First-principles data

Task: estimate the r2SCAN on HSE06 geometries result for a strontium dopant on a hafnium site (SrHf) in baddeleyite-type HfO2 (charge -1, spin 1/2, about C1 symmetry, nucleus: O with 1 O at 2.09 Å and 4 Hf at 2.18 to 2.43 Å, 2.09 Å from the atom with the most spin) (remark: this charge is never the stable one).
Answer: oxygen-17 quadrupole coupling constant (QCC) -6.07 MHz and net spin within the atom's Voronoi cell 0.399 electrons